First-principles data

At the PBEsol level, Ni2Ti4P3(010) surface [Amm2] (thickness t = 21.4 Å) shows a density of states within about 0.2 eV of the Fermi level of 0.598 states/eV per atom.
According to PBEsol, the neutral point defect Rh(Hf) in RhHfP [P31m] (supercell size: 27 atoms) has a density of states within about 0.4 eV of the Fermi level of 0.528 states/eV per atom.
According to HLE17, Lu3YS4Te2 [C2] (remark: doubtful) has an electron effective mass of 0.75 electron masses.
At the BEEF-vdW level, the point defect Ca(Ba) (site 2 of 2) in six-layer hexagonal RuBaO3 (site fraction 1/6) shows a density of states within about 0.4 eV of the Fermi level of 0.699 states/eV per atom.
According to HSE06, Pd3Ta2(110) surface [I4/mmm] (thickness t = 6.0 Å) has a density of states within about 0.2 eV of the Fermi level of 0.594 states/eV per atom.
According to r2SCAN+SOC, BiCa2S(11-20) surface [R-3m] (thickness t = 6.0 Å) (remark: doubtful) has a density of states within about 0.2 eV of the Fermi level of 0.430 states/eV per atom.
At the r2SCAN level, the (100) surface of Sr2CuCrO3S [P4/nmm] (9.7 Å film) shows a magnetic moment of 0.4 μB per atom.
At the r2SCAN level, the point defect Hf(Mg) in wurtzite MgTe (site fraction 1/18) shows a net spin moment of the cell of 2 μB and a largest spin moment on one atom of 1.146 μB.
According to SCAN+rVV10, MgCd2ZnTe3S [Cm] has an electron effective mass of 0.13 electron masses.
According to r2SCAN+D3(BJ)-ATM, TiPd2Sn [I4/mmm] has a density of states within about 0.2 eV of the Fermi level of 0.495 states/eV per atom and a mean Fermi velocity of 3.172 10⁵ m/s.
According to EAM (force field), the (0001) surface of Au2Cu3 [R-3m] (14.3 Å film) has a surface energy of 1.3 J/m². In experiments on Cu0.6Au0.4 (alloy), the mean surface energy is 0.93 J/m² (1123 K).
At the PET-OMat-S (machine-learned potential) level, the neutral point defect V(Zr) in Zr3N [R-3c] (N-rich case, periodic cell with 32 atoms) shows a formation energy of 2.2 eV.
At the PET-OMat-S (machine-learned potential) level, TiPt4Si3 [Cmm2] (remark: doubtful: the cells may differ in a second way, such as a distortion that only some of them made, so their differences needn't come from the stated change) shows a volume of 15 Å³ per atom.
According to HISS, a free-standing 2D crystal of ZrIn2I6 [R-3] (4 monolayers) has an ionization energy of 6.1 eV.
According to r2SCAN+D3(BJ), the (010) surface of MgY2HfO6 [P21/c] (11.3 Å film) has an ionization energy of 6.1 eV.
At the HSE06 level, the point defect As(Ge) (site 1 of 2) in SrGe2 [R-3m] (site fraction 1/16) shows a theoretical gap between filled and empty levels of 0.000 eV.